Calculated properties

[transition-state theory on r²SCAN+rVV10] methylated amorphous SiO2 (a model of SiOCH), with 2.8 Si-CH3 and 1.4 OH per nm², MoO2Cl2 adsorbed on a full inhibitor layer of acetic acid (bound by AcOH + OH* → C2H3O2* + H2O; 0.7 per nm²), 1.45 nm² cell (remark: not checked against measurements; one patch of a glass that a learned potential made; the slab may have a lower form; with estimated vibrations): lg(k_des/s⁻¹), molecular desorption, T = 250 °C = 12.3
[transition-state theory on optB88-vdW//r²SCAN+rVV10] Si0.5Ge0.5(100)(2×1) at 1 ML H coverage (one H on each dimer atom), (dimethylamino)trimethylsilane adsorbed, lateral cell area: 1.22 nm² (remark: not checked against measurements; one random arrangement of the alloy): lg(k_des/s⁻¹), molecular desorption, T = 150 °C = 10.7, lg(k_des/s⁻¹), molecular desorption, T = 250 °C = 11.9, lg(k_des/s⁻¹), molecular desorption, T = 350 °C = 12.7
[transition-state theory on HSE06-D3(BJ)//r²SCAN+rVV10] H-passivated 4H-SiC(0001) with one H atom per top-layer Si, MoO2Cl2 adsorbed, lateral cell area: 0.98 nm² (remark: not checked against measurements; on the hexagonally stacked one of this polytype's two terraces): lg(k_des/s⁻¹), molecular desorption, T = 150 °C = 11.7, lg(k_des/s⁻¹), molecular desorption, T = 250 °C = 12.6
[transition-state theory on HSE06-D3(BJ)//r²SCAN+rVV10] amorphous TiO2 surface bearing 4.1 OH groups per nm², tetrakis(dimethylamido)titanium adsorbed on a full inhibitor layer of (dimethylamino)trimethylsilane (bound by SiMe3(NMe2) + H* → SiC3H9* + C2H7N; 3.4 per nm²), lateral cell area: 1.46 nm² (remark: not checked against measurements; one patch of a glass that a learned potential made; with estimated vibrations): lg(k_des/s⁻¹), molecular desorption, T = 150 °C = 11.7